First-principles data

clean Co(0001) surface, surface Co atom (bonded to 9 Co, and to Ta of the adsorbate; 0.2 Å below the adsorbate-free surface's top heavy atom) beside the adsorbed product of the step TaCl5 → TaCl4* + Cl*, at a coverage of 1.19/nm² by PBEsol ΔSCF on r²SCAN+rVV10 geometries (remark: its lab check passed, but had no case like this; its calibration, in a metal, may not carry over; the product may have lower forms; about the mean of a spin-split line) → Co 2p3/2 binding energy (referenced to the Fermi level, calibrated to one measured line) 778.64 eV
(0001) surface of β-Si3N4 with OH and NH coverages of 6.0 and 6.0 nm⁻², C atom (in C16H40N4Ta, which has no bond to the surface; bonded to 2 H, N and C; one of 6 alike) of reacted Ta(NtBu)(NEt2)3 (turned into C16H40N4Ta (with H from the slab, with no bond to the surface)), at a coverage of 0.67/nm² by r²SCAN+rVV10 (remark: the surface is metastable, as it has a lower form; other products may be lower) → shortest C–H bond length 1.09 Å, largest bond length d(C–H) 1.10 Å, carbon–nitrogen bond length 1.46 Å, C–C bond length 1.53 Å, vertical distance above the highest heavy atom of the adsorbate-free surface 4.1 Å